Calculated properties

Calculations on the Ti-Cu-Al compound Ti2CuAl3 (space group Cmmm) with HSE yield a volume of 15.1 Å^3/atom.
Calculations on the magnesium beryllium selenide MgBeSe2 (space group P-4m2) with r²SCAN yield a density of 3.701 g/cm³, an avg. NN distance rNN of 2.352 Å, an average bond length from Mg to its 4 closest atoms of 2.535 Å and an average bond length from Be to its 4 closest atoms of 2.291 Å.
Calculations on the calcium aluminum selenide Ca3Al2Se6 (space group R3) with B3PW91 yield a volume of 29.4 Å^3/atom.
Calculations on Be1 S3 Te2 Zn4 (space group R3m) with LDA yield a computed minimum vertical band gap of 0.305 eV.
Calculations on HfIrCu (space group Cmcm) (-1.5% biaxial strain in the (010) plane) with r²SCAN yield a longest Hf bond length in the first coordination shell of 3.309 Å and a strain perpendicular to the (010) plane of 1.791 %.
With GGA-PBEsol, we obtain for ordered Hf0.5Zr0.5NbSi (space group I4mm) a density of states within about 0.2 eV of the Fermi energy of 0.471 states/eV per atom.
Calculations on the Pd-Pt-Bi compound PdPt2Bi2 (space group R-3m) (-2% biaxial strain in the (0001) plane) with SevenNet-0 (machine-learned potential) yield a lowest optical phonon frequency at Γ (imaginary shown as negative) of 71.17 cm-1.
Calculations on LiAg3TiSe4 (space group P-43m) with LDA+U (remark: without LO-TO splitting) yield an ω_max(Γ) of 294 cm-1.